DFT-PBEsol run on AgBO2 (silver metaborate) (P2_1/c) finished: mean distance between the silver site and the 4 closest atoms = 2.416 Å